Simulation summary

Within r2SCAN, an O atom (bonded to 1 In and 3 Ga; to 3 Ga without the defect; 2.40 Å from the defect) at an O vacancy holding two H (charge +2; as one H on metal and a hydroxyl; the missing O was bonded to 2 In and 1 Ga; nearest metals Ga at 1.9 Å, In at 2.1 Å, In at 2.2 Å, Ga at 3.2 Å and Ga at 3.2 Å) in amorphous In-Ga-Zn-O (In:Ga:Zn = 1:3:2) (remark: such values missed their lab check; a learned potential made the glass) is found to have a ¹⁷O QCC (C_Q) of 3.59 MHz and a quadrupolar asymmetry parameter ηQ of 0.35.
An O atom (bonded to 2 In and 1 Ga at 1.86 to 2.18 Å) in amorphous In-Ga-Zn oxide (In:Ga:Zn = 4:2:3) (defect-free, quenched sample 5) was studied in LAK on r2SCAN geometries (remark: such values missed their lab check; a learned potential made the glass; the sign means little, as η is near 1), where its ¹⁷O QCC (C_Q) equals 2.11 MHz.
Within HSE06 on r2SCAN geometries, an O atom (bonded to 1 In and 3 Zn; 3.36 Å from the defect) at an O vacancy (charge 0; the missing O was bonded to 2 In, 1 Ga and 1 Zn; nearest metals Zn at 1.8 Å, Ga at 1.9 Å, In at 2.6 Å, In at 2.6 Å and Ga at 3.3 Å) in InGaZnO4 (amorphous, low density, 4.75 g/cm³) (remark: such values missed their lab check; a learned potential made the glass) is found to have a ¹⁷O QCC (C_Q) of -2.26 MHz.
An O atom (bonded to 2 Ga and 1 Zn at 1.79 to 2.12 Å) in amorphous In-Ga-Zn-O (In:Ga:Zn = 1:3:6) (defect-free, quenched sample 3) was studied in r2SCAN (remark: such values missed their lab check; a learned potential made the glass), where its ¹⁷O QCC (C_Q) equals -4.82 MHz and its quadrupolar asymmetry parameter ηQ equals 0.78.